formula  space group  theory  absorption of a small sphere in water (400 to 700 nm) [μm²/μm³]  absorption of a small sphere in water (700 to 1350 nm) [μm²/μm³]
NbRhPdCu  I-4m2  r2SCAN  9.2  3.3